Formula, Functional, Remark, Result
Au on In2AsP(110), r2SCAN, -, interfacial energy 0.50 J m-2
P63/mmc C (0001) contact to Fm-3m TbN (100), r2SCAN+rVV10 with HSE06 band edges, this method failed a lab check: a barrier's change between two metals on one substrate; 4f levels left out, n-type barrier height 0.46 eV; p-type barrier height 0.27 eV
film of Fm-3m RbH (110) on Pca21 HfO2 (110), r2SCAN+rVV10, -, ideal work of separation (W_sep) 1.32 J m-2; minimum interfacial distance 2.01 Å; interface dipole -1.59 eV
film of I4/mcm FeSn2 (100) on Pnma NiGe (011), r2SCAN+rVV10, -, ideal work of separation (W_sep) 2.51 J m-2; minimum interfacial distance 2.30 Å; Φ(FeSn2) − Φ(NiGe) -0.80 eV
In on H-terminated diamond(111), r2SCAN with HSE06 band edges, this method failed its lab check, n-type barrier height 4.81 eV; p-type barrier height 0.49 eV
GeS monolayer contacted by Pt (111), r2SCAN+rVV10, the sheet didn't stay whole, unrelaxed work of adhesion 2.466 J m-2; equilibrium interlayer distance deq 2.08 Å; work function Φ of the contact 5.854 eV; vacuum level shift on adding the 2D layer -1.281 eV
Pnma NiGe(011) on Cmc21 Si2N2O(110), r2SCAN+rVV10, this method failed a lab check: work of separation, ideal work of separation (W_sep) 1.53 J m-2
"P-4m2 AlInP2 (112) [zincblende (110)] deposited on P-4m2 InGaAs2 (100) [zincblende (110)], fit 4", r2SCAN+rVV10 with dielectric-dependent hybrid r2SCAN band edges, not checked against measurements, band offset VBM(AlInP2) − VBM(InGaAs2) -0.90 eV; band offset CBM(AlInP2) − CBM(InGaAs2) 0.89 eV
YAlxIn1−xO3 (x = 0.25)/SrxPb1−xTiO3 (x = 0.5) heterojunction on a (001) Sr0.5Pb0.5TiO3 substrate, a dielectric-dependent hybrid + spin-orbit coupling, -, band offset VBM(YAl0.25In0.75O3) − VBM(Sr0.5Pb0.5TiO3) -0.868 eV; calculated bandgap of YAl0.25In0.75O3 5.331 eV; calculated bandgap of Sr0.5Pb0.5TiO3 2.560 eV
Ir(001) on HfO2(110) (polar orthorhombic hafnia structure), r2SCAN+rVV10, -, interlayer distance at the interface 2.07 Å
In0.375Ga0.625As0.375P0.625/AlxGa1−xAs (x = 0.9375) heterojunction on a (001) GaAs substrate, HSE06 + spin-orbit coupling, -, band offset CBM(Al0.9375Ga0.0625As) − CBM(In0.375Ga0.625As0.375P0.625) 0.126 eV; band offset VBM(In0.375Ga0.625As0.375P0.625) − VBM(Al0.9375Ga0.0625As) 0.282 eV; calculated bandgap of In0.375Ga0.625As0.375P0.625 1.560 eV; calculated bandgap of Al0.9375Ga0.0625As 1.968 eV
TiAl(101) on CoSi2(111) (fluorite structure), r2SCAN+rVV10, this method failed its lab check, "separation work 3.37 J m-2; min(W_sep, 2γ_metal) 3.37 J m-2; θc 50 deg"
P-4m2 AlInP2 (100) [zincblende (110)] deposited on I-42d CuAlSe2 (110), HSE06, not checked against measurements, band offset VBM(AlInP2) − VBM(CuAlSe2) 0.12 eV; band offset CBM(AlInP2) − CBM(CuAlSe2) 0.00 eV
CoSi2(001)/Si0.5Ge0.5(001) interface, r2SCAN, an idealized interface; this method failed its lab check, ΦBn 0.40 eV; p-type Schottky barrier height 0.20 eV
Fm-3m PtSn2(111) on C2/c Y2SiO5(11-1), r2SCAN+rVV10, this method failed a lab check: work of separation, ideal work of separation (W_sep) 0.85 J m-2
vertical GeH/MoSi2N4 heterostructure of monolayers, r2SCAN+rVV10 with HSE06 band edges, this method failed a lab check: barrier for holes, band offset VBM(MoSi2N4) − VBM(GeH) -0.839 eV